Calculated properties

gas-phase MoBr homolysis to Mo and Br; B2GP-PLYP-D3(BJ)//ωB97X-D3(BJ) (remark: not checked against measurements; includes a large, rough spin-orbit shift); bond dissociation energy at 0 K: 3.32 eV